compound  space group  system  functional  remark  result  expt.
RbAgTiF6  P312  -  DFT-r2SCAN  -  average volume per atom 18.7 Å³ per atom  -
CrNaS2  Fd-3m, No. 227  -  DFT-r2SCAN  -  maximum local moment m_max 2.86 μ_B; volume magnetization μ0M 0.50 T  CrNaS2 (R-3m): ordered moment = 2.48 μB (for Cr, powder neutron diffraction)
CaSiZr  P4/nmm, No. 129  -  DFT-r2SCAN  -  ρ 3.60 g/cm^3; energy relative to the most stable decomposition products 179 meV per atom; cohesive energy per atom 4.67 eV/atom; DOS(EF) 0.94 per eV per atom  -
BiLi2Rb  Fm-3m, No. 225  -  r2SCAN+rVV10  -  average volume per atom 26.4 Å³ per atom  -
Rb2MnCl5  P4/mmm  transition: Néel  PBE force theorem  -  Curie–Weiss temperature from the magnetic force theorem -394 K; magnon bandwidth from the magnetic force theorem 58 meV; spin-wave velocity (magnetic force theorem) 43.2 km s⁻¹  -
Fe4O9Rb5  C2, No. 5  -  r2SCAN+U  -  E_f -1.67 eV/atom  -
Ruddlesden-Popper Co2O7Sr3  -  -  DFT-r2SCAN  -  incompressibility 132 GPa  -
Sc4PtSi4  C2/m  -  a learned potential, on a structure that the potential relaxed and DFT didn't  -  equilibrium volume V0 from ML force field relaxation only (no DFT relaxation) 17.19 Å³ per atom; energy of formation ΔEf from a machine-learned interatomic potential at the geometry optimized with that potential rather than DFT -0.914 eV/atom; MLIP energy above competing phases (MLIP-relaxed structure, no DFT relaxation) 41 meV per atom  -
L11 NiCu  R-3m  -  DFT-r2SCAN  the magnetic order is undecided  net spin moment 0.00 Bohr magnetons per atom  -
melilite CoGe2O7Sr2  -  -  DFT-r2SCAN  -  calculated lowest direct bandgap 1.54 eV  -
SiB2O4F2  I-42d  -  DFT-PBE  -  average volume per atom 29.2 Å³ per atom  -
MgGa2S4  P-3m1  -  r2SCAN+rVV10  -  E_f -1.08 eV/atom  -
AlF6Ni  R-3, No. 148  element: Li  r2SCAN+U  -  average binding energy Eb of Li in the voids of the host lattice 6.05 eV/atom; mean lithium intercalation potential 6.05 V; volume expansion upon Li insertion 7.8 %; number of Li atoms inserted per formula unit 1; energy above competing phases after full Li insertion 32 meV per atom  -
Mo2Ni3O11Te  C2/m, No. 12  -  PBEsol+DMFT at 600 K, paramagnetic  -  highest DMFT-calculated instantaneous local moment along the quantization axis 1.90 μ_B; maximum persistent local magnetic moment along one axis in the paramagnetic state (DMFT) 1.9 μ_B; paramagnetic DFT+DMFT gap 2.7 eV  -
CsCl-type CsAu  Pm-3m  start: r²SCAN  G0W0 from r2SCAN  -  smallest vertical quasi-particle gap at the G₀W₀ level with an r²SCAN reference 3.09 eV; energy difference between the lowest direct and fundamental quasiparticle gaps (G₀W₀, r²SCAN starting point) 0.67 eV  -
CoRuP  P4/nmm  -  r2SCAN+rVV10  -  net spin moment 0.00 Bohr magnetons per atom  -
Cs2CuMnF6  I4/mmm  -  r2SCAN+rVV10  -  average volume per atom 15.8 Å³ per atom  -
TaFe3  Fm-3m  -  DFT-r2SCAN  -  net spin moment 1.44 Bohr magnetons per atom  -
P2PbSe6Tl  Pc, No. 7  -  DFT-r2SCAN  -  average volume per atom 26.8 Å³ per atom  -
AlMn2O6Sb  R3, No. 146  -  DFT-r2SCAN  -  net spin moment 0.00 Bohr magnetons per atom  -
BEuGaS4  Ama2, No. 40  -  DFT-r2SCAN  -  average volume per atom 21.0 Å³ per atom  -
Be2Ni3Y  P6/mmm, No. 191  -  DFT-r2SCAN  -  ρ 6.44 g/cm^3; energy relative to the most stable decomposition products -19 meV per atom; cohesive energy per atom 4.73 eV/atom; DOS(EF) 0.44 per eV per atom  -
KCr4O8  I4/m  -  PBEsol+DMFT at 600 K  -  magnetic-ion PDOS normalized to the total DOS at the poorer DMFT gap edge (0 when the gap is absent or determined by a wide band) 0.0 %; mean long-time local moment on chromium in dynamical mean-field theory 2.2 μ_B  -
Pb2CuGe2O7  C2/c  -  DFT-r2SCAN  the magnetic order is undecided  maximum local moment m_max 0.67 μ_B; volume magnetization μ0M 0.06 T  -